DFT (r2SCAN) gives FePtNi4 in Cmmm (+3% biaxial strain in the (100) plane) a largest Ni–ligand distance in the first coordination shell of 2.670 angstrom and an out-of-plane strain normal to (100) of -3.579 %. DFT-PBEsol predicts that FeCo₂Pt₄Ni in P2/m, monoclinic (+1% biaxial strain in the (100) plane) has a largest Ni–ligand distance in the first coordination shell of 2.698 angstrom and an out-of-plane strain normal to (100) of -0.938 %.